At the DFT (PBEsol) level, NbTaGa6 (space group C2/m) shows a density of states within about 0.2 eV of the Fermi level of 0.170 states/eV per atom.